Simulation summary

With r2SCAN, we obtain for LiMgAs [F-43m] a largest squared electromechanical coupling factor for thickness-shear vibration of 0.2 %, a maximum e$_{31}$,f of a clamped film of 0.09 C/m² and an energy-harvesting figure of merit FOM_max of 0.08 GPa. With r2SCAN+rVV10 and r2SCAN, we obtain for Ba2MgZrS5 [Cmc21] a largest squared electromechanical coupling factor for thickness-shear vibration of 1.1 %, a maximum e$_{31}$,f of a clamped film of 0.37 C/m² and an energy-harvesting figure of merit FOM_max of 1.1 GPa.